Relaxed structures from a DFT study of one N2 molecule in amorphous InGaZnO4

They can include metastable forms, forms that only their symmetry keeps from distorting, and reference structures, such as a clean host or a free molecule. Many lattices were held, and may come from another functional. Learned potentials proposed many of the starting structures, and made any amorphous part.

A cell of the film with one added N2 (15 Ga, 15 In, 2 N, 60 O and 15 Zn atoms), relaxed in r2SCAN+rVV10:
107
Lattice="10.6011 -0.0591 0.396 -0.0658 11.1756 0.1411 0.3938 0.1382 10.859" pbc="T T T"
O 0.21 2.723 0.536
Zn 2.387 8.95 0.5
Ga 9.244 3.705 0.8
Zn 5.802 2.97 0.984
O 5.969 4.93 0.966
In 9.811 7.122 0.961
Ga 0.601 0.938 1.054
O 3.464 7.276 1.177
O 9.309 9.172 1.224
Zn 2.29 5.734 1.343
Zn 2.993 2.462 1.534
O 4.365 0.048 1.784
O 7.157 1.834 1.893
Ga 6.794 8.021 1.93
O 0.521 6.401 2.055
O 8.095 6.752 2.074
O 9.679 0.445 2.322
O 1.832 1.099 2.48
O 4.585 2.826 2.514
O 2.236 4.136 2.457
O 2.148 9.137 2.5
O 8.857 3.977 2.588
O 6.947 9.682 2.656
Zn 5.586 1.183 2.847
In 6.932 5.191 2.85
Ga 3.769 7.851 2.935
Ga 8.852 9.979 2.869
In 0.263 4.488 3.035
O 5.557 7.128 3.039
Ga 2.961 10.735 3.081
In 8.587 1.858 3.406
In 0.824 7.818 3.622
Zn 3.692 4.026 3.832
O 2.804 6.672 3.997
O 9.627 8.739 4.025
O 4.248 9.341 4.043
Ga 6.101 10.012 4.336
O 10.518 2.575 4.375
O 5.354 4.805 4.444
Ga 1.407 1.589 4.475
O 8.031 10.953 4.53
O 2.543 0.073 4.705
O 5.537 0.532 4.66
O 7.735 5.554 4.804
O 0.355 5.788 4.76
O 2.769 2.775 5.11
In 5.564 6.907 5.167
O 7.94 2.465 5.287
O 6.643 8.677 5.496
Zn 8.564 9.111 5.597
O 1.32 8.4 5.66
Zn 2.991 9.418 5.701
Ga 9.244 5.821 5.767
In 4.092 1.211 5.976
In 6.658 3.956 5.956
In 2.173 6.432 6.044
Zn 8.115 0.604 6.121
O 0.622 1.601 6.317
Zn 9.659 2.745 6.401
O 4.026 7.556 6.526
O 8.948 7.381 6.727
O 5.456 2.63 6.958
Zn 2.017 3.166 6.984
O 9.089 4.47 7.03
O 3.17 4.882 7.048
O 6.17 5.891 7.017
O 9.421 10.202 7.011
O 3.736 10.389 7.217
N 6.529 11.036 7.438
In 10.576 8.525 7.743
O 8.694 1.492 7.788
O 0.877 6.665 7.829
Ga 7.474 6.994 7.802
Ga 10.307 0.381 7.941
O 3.138 1.742 7.859
Ga 4.517 5.688 8
N 5.921 0.231 8.104
In 4.645 8.824 8.246
O 0.97 10.245 8.292
O 6.709 8.552 8.363
O 0.86 3.592 8.486
In 10.025 5.072 8.84
In 4.718 2.681 8.954
In 2.647 11.217 9.071
O 8.208 6.122 9.202
O 4.129 7.054 9.222
O 5.346 4.622 9.286
Zn 2.068 6.768 9.425
O 9.441 8.637 9.595
O 10.036 0.474 9.86
In 8.144 1.367 9.907
Ga 7.666 9 9.928
Zn 7.143 4.799 10.014
O 4.07 9.978 10.037
Ga 1.783 3.593 10.081
O 6.046 1.872 10.325
O 8.542 3.414 10.255
O 2.575 5.196 10.398
O 1.281 8.267 10.391
O 7.206 10.682 10.412
O 3.148 2.365 10.465
Ga 10.637 9.913 10.536
O 10.351 5.375 10.91
Zn 5.229 6.576 10.92
O 1.583 10.936 10.946
O 6.569 8.039 11.078
Zn 5.457 11.046 11.089

A cell of the film with one added N2 (15 Ga, 15 In, 2 N, 60 O and 15 Zn atoms), relaxed in r2SCAN+rVV10:
107
Lattice="10.6011 -0.0591 0.396 -0.0658 11.1756 0.1411 0.3938 0.1382 10.859" pbc="T T T"
N 5.089 5.671 0.362
O 0.101 2.724 0.557
Zn 2.094 9.156 0.704
Ga 8.995 3.694 0.802
In 9.747 7.072 0.868
O 7.089 4.263 1.03
Ga 0.622 1.004 1.093
Zn 6.026 2.665 1.053
N 4.517 5.287 1.239
O 3.313 7.597 1.202
O 9.269 9.169 1.188
Zn 2.263 5.893 1.357
Zn 3.081 2.528 1.555
O 4.387 0.153 1.836
O 7.227 1.484 2.036
O 0.458 6.429 2.035
Ga 6.785 7.95 1.998
O 8.073 6.688 2.082
O 9.852 0.326 2.528
O 1.884 1.201 2.507
O 4.713 2.882 2.506
O 2.274 4.187 2.453
O 8.992 3.861 2.709
O 1.961 9.302 2.67
O 6.988 9.604 2.752
Ga 8.878 9.911 2.854
Zn 5.58 1.204 3.015
In 0.307 4.457 3.006
In 7.148 5.006 2.977
O 5.484 7.13 3.047
Ga 3.733 7.929 2.993
Ga 2.95 10.82 3.096
In 8.678 1.755 3.482
In 0.721 7.812 3.634
Zn 3.72 4.037 3.828
O 2.693 6.674 3.865
O 4.251 9.456 3.995
O 9.482 8.671 4.088
Ga 6.126 10.027 4.364
Ga 1.406 1.608 4.531
O 10.526 2.559 4.463
O 5.405 4.736 4.488
O 7.935 10.983 4.717
O 2.551 0.112 4.756
O 5.574 0.543 4.835
O 0.342 5.721 4.765
O 7.691 5.715 4.868
O 7.815 2.669 5.147
In 5.705 6.825 5.105
O 2.79 2.796 5.16
Zn 2.898 9.433 5.641
O 1.312 8.336 5.655
O 6.492 8.764 5.707
Zn 8.521 9.262 5.685
Ga 9.251 5.789 5.8
In 4.039 1.2 6.048
In 2.203 6.373 5.972
Zn 7.244 0.982 6.073
In 6.606 4.008 6.146
O 4.01 7.578 6.152
Zn 9.555 2.651 6.342
O 0.612 1.59 6.364
O 8.946 7.332 6.755
O 5.657 2.33 7.035
Zn 2.022 3.151 7.037
O 8.983 4.402 7.02
O 3.265 4.878 7.03
O 6.142 5.966 7.084
O 9.498 9.989 7.107
O 3.844 10.39 7.179
O 8.527 1.313 7.513
In 5.056 8.803 7.505
Ga 10.261 0.273 7.802
O 0.886 6.55 7.799
In 10.614 8.388 7.776
O 3.112 1.651 7.921
Ga 7.568 6.913 7.905
Ga 4.5 5.688 8.123
O 1.025 10.142 8.278
O 0.953 3.609 8.524
O 6.802 8.471 8.459
In 10.005 4.923 8.856
O 4.07 7.33 8.887
In 4.636 2.581 9.01
In 2.726 10.997 9.027
O 5.424 4.455 9.111
O 8.235 6.019 9.296
Zn 2.064 6.878 9.364
In 8.091 1.342 9.585
O 9.945 0.368 9.676
O 9.467 8.502 9.656
O 8.72 3.292 9.945
Zn 7.145 4.614 9.949
Ga 7.758 9.081 9.955
Ga 1.702 3.74 10.207
O 4.088 9.985 10.234
O 7.116 10.734 10.191
O 6.061 1.844 10.293
O 2.601 5.343 10.384
O 1.249 8.296 10.412
O 3.116 2.526 10.536
Zn 4.821 8.121 10.514
Ga 10.627 9.908 10.483
O 10.369 5.265 10.945
O 1.522 11.005 10.919
O 6.616 8.232 11.145
Zn 5.502 11.094 11.148

A cell of the film with one added N2 (15 Ga, 15 In, 2 N, 60 O and 15 Zn atoms), relaxed in r2SCAN+rVV10:
107
Lattice="10.6011 -0.0591 0.396 -0.0658 11.1756 0.1411 0.3938 0.1382 10.859" pbc="T T T"
O 0.254 2.599 0.345
Zn 5.102 10.941 0.356
Zn 2.344 8.919 0.49
Ga 9.332 3.598 0.657
O 6.022 4.99 0.814
In 9.839 7.163 0.759
Zn 5.715 3.071 1.043
Ga 0.482 0.901 1.106
O 3.337 7.168 1.148
Zn 2.036 5.699 1.174
O 9.529 9.214 1.26
Zn 2.785 2.452 1.475
O 4.255 0.119 1.845
Ga 6.762 8.18 1.821
O 8.117 6.95 1.901
O 0.413 6.515 2.054
O 6.871 1.997 2.198
O 9.48 0.538 2.293
O 1.838 4.114 2.261
O 4.302 3.097 2.422
O 8.798 3.88 2.366
O 1.712 1.052 2.526
O 2.147 9.061 2.536
In 7.159 5.299 2.642
O 6.99 9.812 2.629
O 5.55 7.265 2.839
Ga 8.864 9.999 2.777
Ga 3.72 7.767 2.872
Zn 5.22 1.451 2.984
Ga 2.923 10.695 3.159
In 8.393 1.83 3.547
In 10.56 4.503 3.467
Zn 3.307 4.322 3.631
In 0.644 7.932 3.576
O 3.352 6.336 4.106
O 9.593 9.021 4.132
O 4.209 9.252 4.067
O 5.943 5.065 4.293
Ga 6.138 10.086 4.32
Ga 1.315 1.642 4.442
O 10.313 2.552 4.371
O 8.665 5.442 4.437
O 5.321 0.487 4.615
O 0.696 5.844 4.721
O 2.487 0.091 4.755
O 7.808 11.116 4.842
O 2.414 3.076 4.955
In 5.421 7.028 5.018
N 4.82 3.075 5.175
O 7.735 2.565 5.413
O 6.665 8.666 5.387
O 1.361 8.323 5.57
Zn 3.041 9.253 5.718
Zn 8.508 9.39 5.719
In 7.27 4.468 5.784
Ga 9.668 5.964 5.871
In 2.296 6.382 6.036
In 4.043 0.708 6.188
N 5.073 3.293 6.246
O 0.583 1.546 6.282
Zn 7.277 0.861 6.386
Zn 9.587 2.622 6.358
O 4.06 7.559 6.599
O 9.057 7.451 6.702
Zn 1.981 3.176 6.854
O 6.304 6.021 6.875
O 9.227 4.499 6.953
O 3.245 4.873 7.103
O 9.478 10.059 7.2
O 3.521 10.145 7.385
O 5.721 0.998 7.504
O 8.63 1.448 7.725
Ga 7.558 7.117 7.739
O 3.113 1.764 7.755
O 0.916 6.622 7.783
In 10.719 8.514 7.81
Ga 10.252 0.369 7.895
Ga 4.689 5.61 7.945
O 6.802 8.699 8.25
O 0.876 3.567 8.388
In 4.729 8.837 8.4
O 0.979 10.296 8.386
In 10.043 5.039 8.842
In 4.865 2.369 8.881
O 5.585 4.287 8.87
In 2.702 0.127 9.073
O 8.22 6.129 9.112
O 4.365 6.928 9.23
Zn 2.219 6.646 9.33
O 9.471 8.581 9.704
O 9.977 0.526 9.825
In 8.053 1.375 9.753
Ga 1.869 3.464 9.925
Zn 7.154 4.755 9.888
Ga 7.689 9.078 9.853
O 8.591 3.407 10.119
O 4.089 10.021 10.128
O 2.698 5.049 10.281
O 1.41 8.143 10.265
O 3.173 2.17 10.355
O 6.074 1.871 10.482
Ga 10.605 10.021 10.503
O 7.223 10.708 10.459
O 10.431 5.339 10.883
Zn 5.266 6.617 11.021
O 6.515 8.163 10.978
O 1.539 10.907 11.027

A cell of the film with one added N2 (15 Ga, 15 In, 2 N, 60 O and 15 Zn atoms), relaxed in r2SCAN+rVV10:
107
Lattice="10.6011 -0.0591 0.396 -0.0658 11.1756 0.1411 0.3938 0.1382 10.859" pbc="T T T"
O 1.157 10.878 0.308
O 0.165 2.723 0.604
Zn 2.442 9.137 0.636
Zn 5.924 2.743 0.757
Ga 9.169 3.705 0.788
In 9.871 7.165 0.948
O 5.947 4.747 1.022
O 3.414 7.334 1.226
Ga 0.575 0.993 1.31
O 4.6 1.387 1.327
O 9.487 9.244 1.285
Zn 3.051 2.515 1.41
Zn 2.345 5.781 1.37
O 7.359 1.653 1.708
O 4.318 9.987 1.87
Ga 6.869 8.219 2.007
O 0.573 6.456 2.116
O 8.177 6.92 2.122
Zn 6.05 0.218 2.33
O 2.365 4.106 2.385
O 2.001 1.162 2.537
O 8.824 4.033 2.564
Ga 3.945 8.256 2.746
O 9.779 0.446 2.799
In 6.938 5.395 2.833
O 2.124 9.194 2.757
O 7.141 9.826 2.84
O 5.59 7.235 2.948
Ga 9.008 9.92 2.892
In 0.297 4.537 2.997
N 4.909 2.925 3.166
Ga 3.148 10.868 3.185
In 8.552 2.032 3.414
N 5.808 2.487 3.67
In 0.8 7.881 3.732
O 4.882 0.25 4.01
Zn 3.43 4.48 4.077
O 9.601 8.853 4.236
O 10.568 2.655 4.314
O 3.038 6.404 4.295
O 5.357 4.925 4.431
Ga 1.386 1.638 4.5
O 4.218 8.898 4.498
O 7.867 5.495 4.724
O 2.39 0.057 4.817
O 0.39 5.821 4.764
O 2.767 2.847 5.079
In 5.115 6.95 5.129
Ga 5.696 9.939 5.2
O 8.009 2.578 5.297
O 7.26 10.938 5.353
Zn 8.423 9.33 5.74
In 4.094 1.221 5.785
Ga 9.269 5.874 5.775
O 1.328 8.341 5.759
O 6.604 8.331 5.752
Zn 2.837 9.499 5.842
In 6.704 4.128 5.912
In 2.091 6.365 6.209
O 0.594 1.674 6.326
Zn 9.625 2.75 6.447
Zn 7.309 1.108 6.514
O 5.687 2.392 6.728
O 9.009 7.415 6.743
O 4.479 10.379 6.731
O 3.87 7.48 6.917
Zn 1.971 3.159 7.023
O 9.089 4.5 7.024
O 6.081 5.903 6.964
O 9.535 10.12 7.119
O 3.192 4.798 7.174
Ga 7.331 7.202 7.551
O 3.204 1.681 7.677
O 8.656 1.478 7.821
In 10.588 8.504 7.84
Ga 10.293 0.371 7.882
O 0.869 6.673 7.979
Ga 4.485 5.846 8.055
In 4.654 8.973 8.34
O 1.157 10.306 8.327
O 6.724 8.729 8.408
O 0.749 3.635 8.488
In 4.731 2.735 8.692
In 9.886 5.161 8.858
O 8.041 6.236 9.042
In 2.529 0.457 9.209
O 5.299 4.609 9.218
O 4.247 7.145 9.417
Zn 2.178 6.877 9.506
O 9.498 8.64 9.728
O 10.135 0.488 9.818
In 8.204 1.329 9.898
O 6.14 1.847 9.861
O 3.966 10.243 9.89
Zn 7.061 4.916 9.968
Ga 7.689 9.037 9.96
Ga 1.672 3.68 10.07
O 3.031 2.383 10.249
O 8.458 3.455 10.249
O 2.515 5.233 10.446
O 1.378 8.359 10.471
Ga 10.742 9.937 10.547
O 7.224 10.693 10.594
O 10.281 5.396 10.927
Zn 5.34 11.234 10.941
Zn 5.295 6.684 11.065
O 6.68 8.05 11.157
